Computed values

crystal  symmetry  case  theory  remark  result
Y2OTe2  P-6m2  -  DFT-PBE  doubtful  static dielectric constant 18.6
AlFeBi2O6  P4/mmm  under 4.5 GPa  optB88-vdW  -  density of states within about 0.2 eV of the Fermi level 0.326 states/eV per atom; spin polarisation near the Fermi level -60.51 %
AlNi2Ti2Sb  R3m  ε_biax = -0.8% in the (0001) plane  DFT-PBEsol  -  volume 15.8 Å³ per atom
SnC3Si  R3m  -  PET-MAD-S 1.6 (machine-learned potential)  -  shear modulus (Hill average) 102.3 GPa; Young's modulus (Hill average) 259.5 GPa; elastic constant C11 303.2 GPa; elastic constant C12 144.4 GPa; elastic constant C13 77.77 GPa; elastic constant C33 486.7 GPa
Pb2AlNbO6  P4/mmm  -  DFT-PBE  doubtful: it includes the strain energy of another functional's geometry  formation energy -2.14 eV per atom
InCuO2  P6_3/mmc  -  DFT (LDA)  -  lowest optical phonon at the zone centre (negative if imaginary) 36.84 cm⁻¹
IrCoRuSi6  P3m1  -  optB86b-vdW  -  density of states within about 0.2 eV of the Fermi level 0.365 states/eV per atom
InSbNAs  P3m1  -  PET-OMat-S (machine-learned potential)  without LO-TO splitting  highest zone-center phonon 415 cm⁻¹